First-principles data

WC gives Co1 Mn2 Sn1 in F-43m (+1% biaxial strain in the (111) plane) a computed band gap of 0.00 eV.

r²SCAN+D4 gives Cu2 Mg1 Se1 Si1 Te3 in Cm (+2.25% biaxial strain in the (001) plane, other dimensions held) a computed band gap of 0.93 eV.

PBEsol+DMFT predicts that Al1 Ni1 Ta1 in Imma has a computed band gap of 0.00 eV.

LDA (VWN) predicts that Na2LiSb in P63/mmc has a computed band gap of 0.65 eV.

WC predicts that In1 Nb1 O4 in F-43m has a computed band gap of 4.49 eV.

r2SCAN gives B1 Ir6 Y2 in Fm-3m a computed band gap of 0.00 eV.

r2SCAN predicts that C3 Pb2 Si3 in Pm has a computed band gap of 0.00 eV.

HSE06 predicts that NbCoSi in F-43m (+1.5% uniaxial strain along [111]) has a computed band gap of 1.56 eV.